{"compound": "ordered Pt₂Ge₀.₅Si₀.₅", "space_group": "C2/m", "system": "neutral platinum-on-germanium antisite (Pt_Ge), supercell size: 24 atoms, reference: pure elements", "method": "vdW-DF-C09", "remark": "doubtful: it includes the strain energy of another functional's geometry", "formation enthalpy [eV]": 2.50}
{"compound": "CuAg₇O₄", "space_group": "R-3m", "system": "neutral silver vacancy (V_Ag) (site 2 of 3), supercell size: 24 atoms, reference: pure elements", "method": "GGA-PBE", "formation enthalpy [eV]": 0.65}
{"compound": "stishovite (SiO₂)", "system": "neutral oxygen vacancy (V_O), 24-atom simulation cell, Si-rich chemical potentials", "method": "PET-OMat-S (machine-learned potential)", "formation enthalpy [eV]": 2.45}
{"compound": "Cu3Au5", "space_group": "I4/mmm", "system": "neutral Cu vacancy (next to 10 Au and 2 Cu), 32-atom cell, Au-rich", "method": "GGA-PBEsol", "formation enthalpy [eV]": 0.49}
{"compound": "TaSnSe₄", "space_group": "P-3m1", "system": "neutral selenium-on-tin antisite (Se_Sn), supercell size: 24 atoms, reference: pure elements", "method": "GGA-PBE", "remark": "doubtful: it includes the strain energy of another functional's geometry", "formation enthalpy [eV]": 1.04}
{"compound": "NbMoSe₄", "space_group": "P-6m2", "system": "neutral molybdenum-on-selenium antisite (Mo_Se) (next to 3 Mo), supercell size: 24 atoms, reference: pure elements", "method": "GGA-PBE", "remark": "doubtful: it includes the strain energy of another functional's geometry", "formation enthalpy [eV]": 4.36}
{"compound": "InSb", "space_group": "P3m1", "system": "neutral indium vacancy (V_In), 36-atom simulation cell, Sb-rich chemical potentials", "method": "MACE-MPA-0 (machine-learned potential)", "formation enthalpy [eV]": 1.07}
{"compound": "Ge-IV", "system": "neutral single vacancy (V_Ge), supercell size: 32 atoms, reference: pure elements", "method": "DFT-LDA", "remark": "doubtful: it includes the strain energy of another functional's geometry", "formation enthalpy [eV]": 1.26, "lab value": "Ge (Fd-3m): vacancy formation energy = 2 eV (quenching)"}
{"compound": "LiNbO3-type LiTaO₃", "system": "neutral lithium vacancy (V_Li), supercell size: 40 atoms, reference: pure elements", "method": "optB88-vdW", "remark": "doubtful: it includes the strain energy of another functional's geometry", "formation enthalpy [eV]": 5.38}
{"compound": "ThZn₄", "space_group": "I4/mmm", "system": "neutral carbon in an interstitial position (Cᵢ), -1.5% biaxial (001) strain, 25-atom supercell, Th-rich conditions", "method": "r²SCAN", "formation enthalpy [eV]": 1.43}
{"compound": "ordered Sn₀.₃₇₅Si₀.₁₂₅Ge₀.₅", "space_group": "P-43m", "system": "neutral copper in an interstitial position (Cuᵢ), supercell size: 32 atoms, reference: pure elements", "method": "PET-OMat-S (machine-learned potential)", "formation enthalpy [eV]": 1.15}
{"compound": "Li2ZrMoO6", "space_group": "R3", "system": "neutral Mo-on-Zr antisite, 40-atom cell, from the pure elements", "method": "GGA-PBEsol", "remark": "doubtful: it includes the strain energy of another functional's geometry", "formation enthalpy [eV]": 4.68}
{"compound": "α-SnO", "space_group": "P4/nmm", "system": "neutral O vacancy, 32-atom cell, O-rich", "method": "PBE+D3(BJ)", "formation enthalpy [eV]": 3.89}
{"compound": "In₂GaTe₃", "space_group": "P-3m1", "system": "neutral hydrogen in an interstitial position (Hᵢ), supercell size: 24 atoms, reference: pure elements", "method": "SevenNet-0 (machine-learned potential)", "formation enthalpy [eV]": 0.45}
{"compound": "CdZn3S4", "space_group": "P-43m", "system": "neutral Zn-on-Cd antisite, 32-atom cell, from the pure elements", "method": "PET-OMAD-S (machine-learned potential)", "formation enthalpy [eV]": -0.46}
{"compound": "B2 AlIr", "space_group": "Pm-3m", "system": "neutral iridium-on-aluminum antisite (Ir_Al), 32-atom simulation cell, Al-rich chemical potentials", "method": "PET-OMat-S (machine-learned potential)", "formation enthalpy [eV]": 5.60}
{"compound": "Ga₂AlAs₃", "space_group": "P3m1", "system": "neutral aluminum vacancy (V_Al), supercell size: 24 atoms, reference: pure elements", "method": "RPBE+D3", "remark": "doubtful: it includes the strain energy of another functional's geometry", "formation enthalpy [eV]": 3.59}
{"compound": "ordered InSb₀.₇₅P₀.₂₅", "space_group": "P-43m", "system": "neutral indium vacancy (V_In), supercell size: 32 atoms, reference: pure elements", "method": "DFT-LDA", "remark": "doubtful: it includes the strain energy of another functional's geometry", "formation enthalpy [eV]": 2.40}
{"compound": "WMo₂C₃", "space_group": "P-6m2", "system": "neutral nitrogen in an interstitial position (Nᵢ), supercell size: 24 atoms, reference: pure elements", "method": "DFT-LDA", "remark": "doubtful: it includes the strain energy of another functional's geometry", "formation enthalpy [eV]": 3.11}
{"compound": "ordered Zr₀.₅Ti₀.₅O₂", "space_group": "P2/c", "system": "neutral zirconium vacancy (V_Zr), supercell size: 36 atoms, reference: pure elements", "method": "MACE-MPA-0 (machine-learned potential)", "formation enthalpy [eV]": 12.75}
{"compound": "ordered Hf₀.₂₅Zr₀.₇₅O₂", "space_group": "I-42m", "system": "neutral interstitial zirconium (Zrᵢ), supercell size: 24 atoms, reference: pure elements", "method": "GGA-PBE", "remark": "doubtful: it includes the strain energy of another functional's geometry", "formation enthalpy [eV]": 3.63}
{"compound": "In2AsSb", "space_group": "P3m1", "system": "neutral Sb vacancy, under +1% of biaxial strain in the (0001) plane, 36-atom cell, from the pure elements", "method": "MACE-MPA-0+D3(BJ) (machine-learned potential)", "formation enthalpy [eV]": 1.87}
{"compound": "InGaNAs", "space_group": "R3m", "system": "neutral As-on-Ga antisite, 28-atom cell, from the pure elements", "method": "r²SCAN", "remark": "doubtful: it includes the strain energy of another functional's geometry", "formation enthalpy [eV]": 2.15}
{"compound": "ordered W₀.₂₅Mo₀.₇₅Te₂", "space_group": "P-6m2", "system": "neutral tellurium vacancy (V_Te) (site 1 of 4), supercell size: 36 atoms, reference: pure elements", "method": "rVV10", "formation enthalpy [eV]": 1.92}